Compound	System	Functional	Remark	Result
a-GaZnO (Ga:Zn = 5:1)	O atom (neighbours Ga at 1.80 Å (which has 4 O), Ga at 1.83 Å (4 O); 2.47 Å from the defect) at interstitial H (charge -1; as H on metal; nearest metals Ga at 1.6 Å, Ga at 1.6 Å, Ga at 2.9 Å, Ga at 3.0 Å and Ga at 3.3 Å)	r2SCAN ΔSCF	not checked against measurements; a learned potential made the glass; usually not the lowest form at this charge; without the cell's charged background, about 0.2 eV higher per unit of positive charge	E_B(O 1s) − ⟨E_B(O 1s, defect-free film)⟩ -1.41 eV
the reaction CH2CH* → CH2C* + H* on Si/Ti-terminated Ti5Si3(0001)	-	rev-vdW-DF2	the program warned about an electronic state	C-H bond length in the transition state (breaking bond) 1.42 Å; magnitude of the TS imaginary frequency with the slab atoms held fixed 530 cm⁻¹; Bader charge on the adsorbate in the transition state (net) -1.45 e; ΔZPE‡ (forward) -0.09 eV